compound & system & functional & remark & result \\
\hline
surface-hydroxylated anatase TiO$_2$(001) (4.7 OH_t/nm²) & surface O atom (bonded to H and 2 Ti; 1.1 Å below the adsorbate-free surface's top heavy atom) beside intact adsorbed ClF3, coverage = 0.78/nm2 & r2SCAN on r2SCAN+rVV10 geometries & the real surface's full reconstruction is left out; partly dissociated, with a bond stretched by over 18% & Bader atomic charge q(O) in the electronic ground state -1.25 e; final-state Bader charge of O, including the core-hole charge -0.96 e \\
baddeleyite-type hafnium dioxide & complex formed by Ba at the Hf position and F at the O position, defect charge -3, O site with CN = 3, host d(O–Hf) = 2.04–2.14 Å & DFT-r2SCAN & - & Bader charge of one O atom 3.0 Å from the defect center -1.34 e; Bader charge of one O atom 3.1 Å from the defect center -1.39 e; Bader charge of one O atom 3.3 Å from the defect center -1.28 e; Bader charge of one Hf atom 3.4 Å from the defect center 2.64 e; O Bader charge (mean of 2 atoms, 3.8 Å from defect centre) -1.32 e; Bader charge of one Hf atom 3.9 Å from the defect center 2.48 e \\
hydroxylated hexagonal La$_2$O$_3$(0001) with a surface OH concentration of 10.0 × 10¹⁴ cm⁻² & surface O atom (bonded to 2 La, and to Ta of the adsorbate; 0.2 Å below the adsorbate-free surface's top heavy atom) beside the adsorbed product of the step O-Ta(NtBu)(NEt2)2* + H2O → O-Ta(NtBu)(NEt2)(OH)* + HNEt2 (earlier: Ta(NtBu)(NEt2)3 binds at O-H and loses NEt2 as HNEt2), coverage = 0.83/nm2 & r2SCAN on r2SCAN+rVV10 geometries & one of several forms of this termination; the surface is metastable, as it has a lower form; the product may have lower forms; a little less sure, as it converged slowly & final-state Bader charge of O, including the core-hole charge -0.78 e \\
a-Al$_2$O$_3$ with F coverage of 7.2 nm⁻² & O atom (bonded to H and O, and to Al of the surface) of intact adsorbed H2O2, coverage = 0.90/nm2 & r2SCAN on r2SCAN+rVV10 geometries & one small patch, and a learned potential made the glass; the surface is metastable, as it has a lower form; a bond of the surface opens; less sure, as electrons probably drifted into a level that the hole pulls down & final-state Bader charge of O, including the core-hole charge -0.60 e; change in adsorbate Bader electron population from the ground state to the core-hole state (overestimates electron transfer) 0.14 \\